Calculated properties

harmonic transition-state theory on RPBE//rev-vdW-DF2 gives the reaction Ru(Me-amd)2(CO)2* → Ru(CH3NC(CH3)NCH2)(Me-amd)(CO)2* + H* on Ru(10-11) (Me-amd: N,N'-dimethylacetamidinate) a log10 of the forward rate coefficient in s⁻¹ at 200 °C of 5.6, a log10 of the forward rate coefficient in s⁻¹ at 300 °C of 6.7, a log10 of the forward rate coefficient in s⁻¹ at 400 °C of 7.5, a log10 of the site-normalized backward rate constant in s⁻¹ at unit coverages, 300 °C of 4.4 and a log10 of the reactive sticking probability at 300 °C of -6.8.

harmonic transition-state theory on rev-vdW-DF2 gives the reaction CF4* → CF3* + F* on Mo(110) (remark: this method missed its lab check on barriers) a log10 of the forward rate coefficient in s⁻¹ at 200 °C of 2.0, a log10 of the forward rate coefficient in s⁻¹ at 300 °C of 3.9, a log10 of the forward rate coefficient in s⁻¹ at 400 °C of 5.3, a log10 of the site-normalized backward rate constant in s⁻¹ at unit coverages, 300 °C of -11.6 and a log10 of the reactive sticking probability at 300 °C of -9.7.